DFT results

1. SrRuSiO5 (C2/c, monoclinic): DFT-r2SCAN ρ 5.02 g/cc, crystal binding energy relative to isolated atoms 5.82 eV atom⁻¹